Computed values

beta-SiC, Ag_C, q = +3, no scattering by free electrons or holes by r2SCAN + T-matrix and Boltzmann transport (remark: this method missed its lab check on dopants that give free carriers; the defect's scattering is probably a little low; rough, as it's largely extrapolated to long waves) → lattice thermal conductivity (LTC) with 1 × 10^21 defects/cm^3 at room temperature 48.6 W/(m·K)